rock-salt silver monobromide by revPBE+D3(BJ) → harmonic average of the effective mass of holes over crystal directions 0.540 m0 [lab value: hole mass 1.71 m_e (single crystal, polaron mass; one of two values from band anisotropy, cyclotron resonance)]
Sn5MgO6 [P4mm], +1.5% biaxial strain in the (001) plane by r²SCAN+D3(BJ) → harmonic average of the effective mass of holes over crystal directions 1.472 m0, E$_{strain}$ 4.252 meV/atom, half-trace of the in-plane stress tensor (compression negative) 2.723 GPa
zinc germanium dinitride [#166], +0.5% biaxial strain in the (10-10) plane by DFT-PBEsol (remark: doubtful) → harmonic average of the effective mass of holes over crystal directions 0.618 m0
GeSiO$_4$ [#8], -3% biaxial strain in the (100) plane by DFT-PBEsol (remark: doubtful) → harmonic average of the effective mass of holes over crystal directions 4.180 m0
K$_2$HF [#123], +2% biaxial strain in the (110) plane by DFT-PBEsol → harmonic average of the effective mass of holes over crystal directions 1.223 m0, E$_{strain}$ 2.463 meV/atom, half-trace of the in-plane stress tensor (compression negative) 0.941 GPa
Li2PbMgP2O8 [P-3] by DFT-PBE (remark: doubtful) → harmonic average of the effective mass of holes over crystal directions 4.502 m0
MgCdAlGa$_3$S$_8$ [#160] by DFT-PBEsol (remark: doubtful) → harmonic average of the effective mass of holes over crystal directions 0.804 m0
ScGa$_2$AlO$_6$ [#8] by GLLB-SC (remark: doubtful) → harmonic average of the effective mass of holes over crystal directions 1.521 m0
LaOBiTe$_2$ [#129] by PBE+D3(BJ) → harmonic average of the effective mass of holes over crystal directions 0.659 m0, isotropic shear modulus μ (Hill approximation) 20.44 GPa, Young's modulus E in the Hill approximation 54.62 GPa, stiffness matrix element C11 106.2 GPa, stiffness matrix element C12 49.64 GPa
Rb2TlBiCl6 [Fm-3m] by DFT-PBEsol → harmonic average of the effective mass of holes over crystal directions 0.174 m0
La$_2$YLuO$_6$ [#156], -2.25% biaxial strain in the (0001) plane, other dimensions held by DFT-PBEsol (remark: doubtful) → harmonic average of the effective mass of holes over crystal directions 2.241 m0
Pb$_6$SnSe$_7$ [#148] by DFT-PBE (remark: doubtful: the gap is so narrow that the bands may be inverted) → harmonic average of the effective mass of holes over crystal directions 0.106 m0
GaAl$_2$N$_3$ [#156], -0.75% biaxial strain in the (10-10) plane by DFT-PBE (remark: doubtful) → harmonic average of the effective mass of holes over crystal directions 0.569 m0
SnWO5 [Cc], at 2 GPa by DFT-r2SCAN (remark: doubtful) → harmonic average of the effective mass of holes over crystal directions 7.449 m0
CdZnTe$_2$ [#115], +2.4% biaxial strain in the (110) plane, other dimensions held by DFT-PBEsol → harmonic average of the effective mass of holes over crystal directions 0.133 m0, E$_{strain}$ 10.39 meV/atom, half-trace of the in-plane stress tensor (compression negative) 2.127 GPa
Ga3AlN4 [Pm], +3% shear strain between [010] and [001] by DFT-PBEsol → harmonic average of the effective mass of holes over crystal directions 0.549 m0, E$_{strain}$ 3.485 meV/atom, τ$_{shear}$ 3.340 GPa
gallium mononitride, +2% biaxial strain in the (0001) plane by DFT-PBE → harmonic average of the effective mass of holes over crystal directions 0.336 m0, E$_{strain}$ 11.23 meV/atom, half-trace of the in-plane stress tensor (compression negative) 7.381 GPa [lab value: unstrained GaN (wurtzite, P63mc): hole mass 0.8 m_e]
SnGeSe$_2$, free-standing 2D crystal, +1.2% biaxial strain in its plane by DFT (LDA) → harmonic average of the effective mass of holes over crystal directions 0.206 m0, E$_{strain}$ 2.233 meV/atom, average in-plane stress σ$_{2D}$ (+ tensile, − compressive) 1.446 N/m
Sr2MgWO6 [I4/m], -1.2% biaxial strain in the (001) plane by GLLB-SC (remark: doubtful) → harmonic average of the effective mass of holes over crystal directions 2.234 m0
gallium monotelluride, free-standing 2D crystal, +1% biaxial strain in its plane by DFT-r2SCAN → harmonic average of the effective mass of holes over crystal directions 1.650 m0, E$_{strain}$ 1.648 meV/atom, average in-plane stress σ$_{2D}$ (+ tensile, − compressive) 0.803 N/m
zinc-blende hafnium(IV) carbide [#216], -1.5% uniaxial strain along [001] by DFT-PBE (remark: doubtful) → harmonic average of the effective mass of holes over crystal directions 0.729 m0
Al$_4$N$_3$F$_3$ [#5], +1% biaxial strain in the (001) plane by DFT-r2SCAN → harmonic average of the effective mass of holes over crystal directions 2.210 m0, E$_{strain}$ 1.872 meV/atom, half-trace of the in-plane stress tensor (compression negative) 3.396 GPa
YScB$_2$O$_6$ [#148] by DFT-PBE → harmonic average of the effective mass of holes over crystal directions 1.657 m0
Ge4Se3S [Pc] by DFT-r2SCAN → harmonic average of the effective mass of holes over crystal directions 0.508 m0
KBiZr$_2$O$_6$ [#123] by DFT (LDA) (remark: doubtful) → harmonic average of the effective mass of holes over crystal directions 1.710 m0
Al$_2$Ga$_2$P$_3$As [#6], +1.6% uniaxial strain along [100], other dimensions held by DFT-PBE → harmonic average of the effective mass of holes over crystal directions 0.278 m0, E$_{strain}$ 2.792 meV/atom, stress along the uniaxial loading direction (positive for tension) 2.512 GPa
Cd$_3$Mg$_4$S$_4$Se$_3$ [#160], +2.4% biaxial strain in the (11-20) plane, other dimensions held by DFT-PBEsol (remark: doubtful: the differences between the cells may be largely numerical noise or rounding) → harmonic average of the effective mass of holes over crystal directions 0.434 m0
K$_2$MgPbO$_4$ [#216] by mBJ (remark: doubtful) → harmonic average of the effective mass of holes over crystal directions 7.779 m0
SnSiO4 [P2] by DFT-PBE (remark: doubtful) → harmonic average of the effective mass of holes over crystal directions 5.439 m0
Sc$_2$InAl$_3$N$_6$ [#8] by DFT-r2SCAN → harmonic average of the effective mass of holes over crystal directions 0.765 m0
Mn$_2$ZrTiO$_6$ [#146] by PBE+U (remark: doubtful) → harmonic average of the effective mass of holes over crystal directions 2.391 m0
ZrGeSiO$_6$ [#3], at 5 GPa by DFT-PBEsol (remark: doubtful) → harmonic average of the effective mass of holes over crystal directions 2.644 m0